{"formula": "structurally reorganized variant of NH2- and NH-bearing amorphous Si3N4", "case": "one impact of a neutral 25 eV Ar atom, incident along the normal, aimed at a point 0.1 Å from the highest Si atom, on a line that passes 0.60 Å from H 0.7 Å above the top and 0.66 Å from N at the top, slab at 0 K", "xc": "r2SCAN molecular dynamics", "remark": "not checked against measurements; one trajectory, not a mean; a learned potential made the glass", "polar emission angle of reflected argon, measured from the target normal [degrees]": 56, "Ar scattering angle on reflection (0 = undeflected) [degrees]": 124}